Computed values

Hf on Al's site in zinc-blende AlAs (F-43m) (charge +1, no free-carrier scattering, 1e20 defects/cm³) was studied in r2SCAN + T-matrix and Boltzmann transport (remark: this method missed its lab check on dopants that give free carriers; the defect's scattering is probably a little low), where its lattice thermal conductivity at 300 K with defect scattering from force-constant changes only equals 45.0 W/(m K).
Within optB88-vdW//rev-vdW-DF2, CH4* dissociation to CH3* + H* on the (110) face of the γ phase of TiAl, Al-terminated (remark: not checked against measurements) is found to have a reaction energy with each species adsorbed separately of 0.12 eV.
Within r2SCAN meta-GGA, the tetragonal (P42/nmc) phase of ZrO2 doped with Y on 6.25% of cation sites, with 1.56% of the O sites vacant for charge compensation (clamped to the polar phase's (001) plane at -3% biaxial strain, in its own lowest orientation, one quasi-random Zr30Y2O63 cell) (remark: not checked against measurements) is found to have a mean optical dielectric constant of 5.00.
Within HSE06-D3(BJ)//r2SCAN+rVV10, the etch step (*Si)2GeCl2 → the surface without it + GeCl2(g) (GeCl2 leaving; once the site has reacted with 1 Cl2) on Cl-terminated Si0.5Ge0.5(100)-(2×1) surface with one Cl per dimer atom (at a site where one Ge atom starts bonded to Cl at 2.14, Cl at 2.24, Si at 2.37, Si at 2.46 Å, 1.22 nm² cell) (remark: r2SCAN+rVV10 missed its lab check on desorption; includes the strain of a crowded layer; one random arrangement of the alloy) is found to have a reaction energy with the separated products as the final state of 1.31 eV and an energy change on desorption of the gaseous product of 0.45 eV.
An In atom (with a share of the trapped electrons; neighbours O at 2.04, 2.10 and 2.10 Å; nearest metal Zn at 2.79 Å; 1.73 Å from the defect) at an O vacancy (charge 0; the missing O was bonded to 2 In and 1 Ga; nearest metals In at 1.7 Å, Ga at 1.7 Å, In at 1.8 Å, Zn at 3.4 Å and In at 3.8 Å) in amorphous InGaZnO4 of low density (4.75 g/cm³) was studied in LAK on r2SCAN geometries (remark: such values missed their lab check, which had only other elements; a learned potential made the glass), where its ¹¹⁵In quadrupolar coupling constant C_Q equals 230 MHz and its EFG asymmetry parameter η equals 0.32.
Within HSE06 hybrid DFT, W adatom on free-standing monolayer 2H-WTe2 (remark: the defect holds the carrier little better than the perfect sheet does; the same atoms are lower as another defect; such values missed their lab check) is found to have an acceptor ionization energy (-1/0) of 1.70 eV, a transition level ε(-1/0) measured down from the CBM of -0.18 eV and a (0/-1) charge transition level relative to the vacuum level of -3.29 eV.
a single oxygen vacancy with 2 extra H near the amorphous SiO2/amorphous InGaZnO4 heterointerface (model 2) (5.7 Å into the amorphous SiO2 from interface 1) was studied in r2SCAN meta-GGA (remark: one site in one model; not checked against measurements), where its E_bind(2 H) referenced to free atoms, positive for binding, q = 0 for both initial and final states equals 5.47 eV and its passivation energy gain relative to 2 free H atoms (positive = bound), for the Fermi level at E_C in a-InGaZnO4 equals 5.47 eV.
Within rev-vdW-DF2, dissociation of adsorbed AlHI into AlH* and I* on Al-terminated θ-CuAl2(001) (remark: this method missed its lab check) is found to have an energy barrier for the surface reaction from the adsorbed initial state of 0.16 eV.
The band of the O-H stretch of hydrogen-bonded OH bonded to two Hf (4 modes per cell) on aminated monoclinic HfO2(001), with 3.8 bridging NH2 and 3.8 bridging OH per nm² (1.1 nm² cell) was studied in DFT (PBEsol) (remark: such values missed their lab check in r2SCAN+rVV10), where its harmonic band position averaged over modes with intensities as weights equals 2784 1/cm.
Within PBEsol on HSE06 geometries, the N-vacancy pair (N_O–V_O) in wurtzite zinc oxide (P63mc, No. 186) (charge +2, spin 1/2, about Cs symmetry, nucleus: O with 4 Zn at 1.96 to 2.00 Å, 3.17 Å from the atom with the most spin, mean of 2 alike) is found to have an isotropic hyperfine parameter a for ¹⁷O of -7.89 MHz, an A_dip(¹⁷O) (A∥ = A_iso + 2A_dip) of -9.50 MHz, a ¹⁷O C_Q of -0.88 MHz and a net spin within the atom's Voronoi cell of 0.058 electrons.
the surface reaction NbCl5(ads) + SiI3(ads) → NbCl4(ads) + SiClI3(ads) on Si-terminated NbSi2(10-12) was studied in rev-vdW-DF2 (remark: this method missed its lab check; a lower path, on which other bonds change too, may exist; further bonds break past the saddle), where its activation energy E_a (reference: reactants adsorbed separately) equals 1.08 eV.
Within r2SCAN+rVV10, magnesium-doped HfO2 in the polar Pca2_1 phase, Mg on 3.12% of cation sites with compensating V_O on 1.56% of O sites ((001) film at +3% biaxial strain, one quasi-random Hf31MgO63 cell) is found to have a unit-cell volume per cation site of 34.59 Å^3, an average polar anion displacement relative to the fluorite structure of 0.231 Å and an average in-plane stress (positive = tensile, negative = compressive) of 11.3 GPa.
An N atom (bonded to 2 H and N, and to Al of the surface) of intact adsorbed N2H4 on a-Al2O3 functionalized with OH at 7.2 groups/nm² (coverage 0.90 per nm²) was studied in r2SCAN on r2SCAN+rVV10 geometries (remark: one small patch, and a learned potential made the glass; the surface is metastable, as it has a lower form), where its ground-state q_Bader(N) equals -0.92 e, its final-state partial charge on N from Bader analysis, including the charge of the core hole equals -1.03 e and its ΔN_Bader of the adsorbate (core-hole state minus ground state, overestimates charge transfer) equals 0.12.
gaseous MoH2Cl2⁻ (quartet, anion of: dichlorodihydridomolybdenum) was studied in ωB97X-D3(BJ), where its Hirshfeld charge q(Mo) equals 0.25 e, its Hirshfeld (stockholder) charge of each H atom equals -0.18 e, its Hirshfeld (stockholder) charge of each Cl atom equals -0.44 e, its Hirshfeld spin on Mo equals 2.68, its spin population (Hirshfeld) of each hydrogen atom equals 0.03 and its spin population (Hirshfeld) of each chlorine atom equals 0.14.
Within r2SCAN+rVV10, the (10-10)-plane 180° domain wall of wz-Al0.667Ga0.333N (the zigzag inversion boundary IDB*, one random arrangement of 216 sites) is found to have a ⟨d(Al)⟩ in the domain interior of 1.891 Å, a ⟨d(Ga)⟩ in the domain interior of 1.942 Å, a mean bond distance around Al atoms at the domain wall of 1.885 Å and a mean bond distance around Ga atoms at the domain wall of 1.936 Å.
Within optB88-vdW//rev-vdW-DF2, the reaction Al(CH2CHCH2)(N(CH3)2)2* → Al(N(CH3)2)2* + CH2CHCH2* on Al/Rh-terminated RhAl(110) (remark: the same calculation in rev-vdW-DF2 missed its lab check) is found to have an energy barrier for the surface reaction from the adsorbed initial state of 0.82 eV and a saddle-point energy with respect to the gaseous reactant of -2.47 eV.
Within DFT (PBEsol), Cl substituting for Al at the coincidence interface of Al-terminated θ-CuAl2(001) with Ti(0001) (one solute atom per 1.08 nm², matched at 3:15 surface cells, rotated by 15°, Ti strained by 0.1% and -3.6%) (remark: not checked against measurements; an idealized interface, with no sites tried inside the Ti; the partner has distorted; the interface was relaxed in a higher electronic state) is found to have an energy change on moving the solute from a substitutional site in bulk CuAl2 to the most stable segregation site of -1.65 eV.
The reaction [C6H17NSi2]H* + Ru(EtCp)2 → [C6H17NSi2]Ru(EtCp)* + EtCpH (Ru(EtCp)2 = bis(ethylcyclopentadienyl)ruthenium) at a full inhibitor layer of hexamethyldisilazane (bound by SiMe3(NHSiMe3) → Si2C6H18N* + ½ H2; 1.9 per nm²) on bare Ru(0001) (1.57 nm² cell) was studied in optB88-vdW//r2SCAN+rVV10 (remark: not checked against measurements), where its E_TS − E(separated reactants) equals 2.01 eV, its E_a from the adsorbed state equals 2.92 eV, its ΔE_rxn (separated reactants → adsorbed products) equals 1.32 eV and its overall energy change of reaction from isolated reactants to isolated products equals 2.36 eV.
Within rev-vdW-DF2, BCl3 adsorbed on TiN(111) terminated by a NH monolayer that continues the N sublattice (coverage 1.08 per nm², intact) (remark: an idealized termination) is found to have a length of the shortest adsorbate-to-surface B-N bond of 1.54 Å.
zinc- and silicon-codoped wurtzite Al0.67Sc0.33N, with 2.08% and 2.08% of cation sites occupied, respectively (stress-free, one quasi-random Al30Sc16SiZnN48 cell) was studied in DFT (PBEsol), where its ε_11^S (static, ⊥ c) equals 10.05 and its c-axis static dielectric constant, strain-clamped equals 14.22.
A Zn interstitial (Zn_i) in diamond cubic silicon (charge 0, atom: Zn with 10 Si at 2.45 to 2.77 Å, part of the defect) was studied in r2SCAN ΔSCF (remark: such values missed their lab check, which had only other elements; one k-point can split like atoms by about 0.3 eV), where its Zn 2p core-level shift with respect to Zn_Si in the -2 charge state equals 1.73 eV, its initial-state component of the Zn 2p XPS chemical shift, referenced to zinc substituting for silicon in the -2 charge state equals 1.58 eV and its Zn 2p XPS shift due to final-state effects (referenced to zinc substituting for silicon in the -2 charge state) equals 0.15 eV.
gaseous ReO2F2 (name: difluorodioxorhenium) was studied in binary-encounter-Bethe (BEB) theory on Hartree-Fock orbitals with an ωB97M-V threshold (remark: not checked against measurements; its ionization threshold is unsure; Hartree-Fock's electronic state may differ from DFT's), where its total electron-impact ionization cross section at 100 eV equals 7.67 Å², its total electron-impact ionization cross section at 200 eV equals 7.05 Å², its total electron-impact ionization cross section at 500 eV equals 4.65 Å² and its total electron-impact ionization cross section at 1000 eV equals 2.96 Å².
Within HSE06 hybrid DFT, substitutional O on the Bi site in freestanding BiOCl monolayer (remark: not checked against measurements) is found to have an E_f(q = 0), O2 gas and solid Bi references of 6.36 eV.
Within ωB97M-V/SMD//B3LYP-D4 with no outer waters, the [Hg(C3H4N2)(OH)(H2O)]⁺ cation in water (T-shaped, singlet, ligand bound by 1 ring N, protonated at ring N; ligand, in any protonation state: pyrazole) is found to have a q_IAO(Hg) of 1.35 e, an intrinsic atomic orbital charge on the pyrazole ligand of 0.27 e, an OH ligand charge (IAO) of -0.64 e, a q_IAO(H2O ligand) of 0.02 e and an intrinsic atomic orbital (IAO) charge of the most positive hydrogen of 0.422 e.